Calculated properties

Si5C3 (I-42m), +1.5% [001] uniaxial strain by Tersoff (force field) => strain energy Es 1.643 meV/atom, uniaxial stress (+ tensile, − compressive) 2.830 GPa
ZnCd3SeTe3 (R3m), (10-10)-plane biaxial strain: -1.5% by r²SCAN => strain energy Es 3.215 meV/atom, average in-plane normal stress (+ tensile, − compressive) -1.081 GPa
Cd3MgSeTe3 (P3m1), +1.5% [11-20] uniaxial strain by rMS-RPBEl => strain energy Es 0.671 meV/atom, uniaxial stress (+ tensile, − compressive) 0.542 GPa
LaBrI2 (Cmcm), +3% biaxial strain in the (010) plane by rVV10 => strain energy Es 12.56 meV/atom, average in-plane normal stress (+ tensile, − compressive) 1.709 GPa
PtSr2H4 (I4/mmm), (001)-plane biaxial strain: +1% by SevenNet-l3i5 (machine-learned potential) => strain energy Es 0.798 meV/atom, average in-plane normal stress (+ tensile, − compressive) 0.838 GPa
Lu2BiAsO8 (C2), +1.2% biaxial strain in the (001) plane by r²SCAN (remark: doubtful: the cells may differ in a second way, such as a distortion that only some of them made, so their differences needn't come from the stated change) => strain energy Es 1.066 meV/atom, average in-plane normal stress (+ tensile, − compressive) 1.466 GPa
Li3NbO4 (lithium orthoniobate) (I4/mmm), (110)-plane biaxial strain: +0.75% by TM => strain energy Es 0.596 meV/atom, average in-plane normal stress (+ tensile, − compressive) 1.971 GPa
IrAsTe (Pmn2_1), (100)-plane biaxial strain: -2% by rSCAN => strain energy Es 15.49 meV/atom, average in-plane normal stress (+ tensile, − compressive) -6.156 GPa